DFT results

- α-LiGaO2 (R-3m), (11-20) surface, 5.8 Å film: GGA-PBE (remark: doubtful: it includes the strain energy of another functional's geometry) surface energy 1.4 J/m2
- trigonal LiCuClBr (P3m1, trigonal): HSE calculated band gap 3.2 eV
- monoclinic Li₄H₈O₄Br₃Cl (Pm, monoclinic), Ni at the Li position (site 3 of 3), 12.5% Ni: HSE (remark: doubtful) calculated widest gap near the Fermi level 2.876 eV
- PdNi5 (P2/m), (001) surface, 18.3 Å film: r²SCAN work function 4.8 eV
- 3C-SiC (1 1 0) surface, 6.2 Å film, hydrogen-capped: LDA electron affinity 2.9 eV
- PdTa₂S₃Se₃, 2D sheet: GGA-PBEsol density of states within about 0.4 eV of the Fermi level 0.184 states/eV per atom
- chalcopyrite AgGaS2 (I-42d), (110) surface, 10.2 Å film: PBE+D3(BJ) electron affinity 4.4 eV
- monoclinic NiWO₄ (0 0 1) surface, 4.9 Å film: HSEsol (remark: not the ground state) calculated band gap 3.6 eV [observed: bulk NiWO4 (wolframite, P2/c): band gap 2.97 eV]
- MoSeTe, 2D sheet: HSE calculated band gap 0.0 eV
- monoclinic InAl₄P₃As₂ (0 1 0) surface (Cm, monoclinic), 8.0 Å film: r²SCAN electron affinity 4.1 eV
- kochkarite (PbBi4Te7) (P-3m1), neutral Pb-on-Bi antisite (site 1 of 2), 36-atom cell: LDA calculated widest gap near the Fermi level 0.330 eV, calculated gap between filled and empty levels 0.000 eV [observed: undoped PbBi4Te7 (P-3m1): band gap 0.2 eV]
- cubic ReSTe (1 1 0) surface (F4̄3m, cubic), 8.8 Å film: PET-OMAD-S (machine-learned potential) surface energy 1.2 J/m2
- MnPtS4 (P2/m), sheet, 2 layers: r²SCAN ionization potential 6.0 eV
- IrPtGeSi (Pmn21): optB88-vdW density of states within about 0.2 eV of the Fermi level 0.142 states/eV per atom
- CdHg4S5 (I-4m2), neutral S vacancy (site 3 of 3), 30-atom cell, from the pure elements: r²SCAN (remark: doubtful: it includes the strain energy of another functional's geometry) formation energy 1.7 eV
- orthorhombic Ni₂CuAg₃ (Amm2, orthorhombic): MACE-MPA-0 (machine-learned potential) volume 15 Å³/atom
- hexagonal Hf₂Zr₃Pb (P6̄m2, hexagonal): GGA-PBEsol density of states within about 0.4 eV of the Fermi level 0.894 states/eV per atom
- rhombohedral WO₂ (R3m, rhombohedral), 2D sheet, 1 layer: GGA-PBE (remark: doubtful: it includes the strain energy of another functional's geometry) formation energy -2.0 eV/atom
- zinc-blende GeC (F4̄3m, cubic): SevenNet-0 (machine-learned potential) volume 12 Å³/atom
- monoclinic GeSi₂O₆ (C2, monoclinic), neutral Si-on-Ge antisite defect, 36-atom cell, from the pure elements: SevenNet-l3i5 (machine-learned potential) formation energy -3.6 eV
- thortveitite-type Y₂Si₂O₇ (1 1 0) surface, 5.4 Å film: GGA-PBEsol mean distance to the nearest neighbour 1.740 Å, distance between the film's outermost nuclei 4.161 Å, shortest distance between two atoms 1.631 Å
- Bi4TeSe (P-3m1), Br substituting for Te, 25% Br: WC (remark: doubtful) density of states within about 0.4 eV of the Fermi level 0.416 states/eV per atom
- hexagonal HfZr (P6̄m2, hexagonal): GGA-PBEsol volume 22 Å³/atom
- orthorhombic MgPb (1 0 0) surface (Pmma, orthorhombic), 13.3 Å film: GGA-PBEsol mean distance to the nearest neighbour 3.172 Å, distance between the film's outermost nuclei 10.63 Å, shortest distance between two atoms 3.162 Å